Simulation summary

Ga₂InAsP₂ (Cc) was studied in WC (remark: doubtful: it includes the strain energy of another functional's geometry), where its mixing energy relative to Ga₃AsP₂ and In₃AsP₂ in the Cc structure equals 11.62 meV/atom.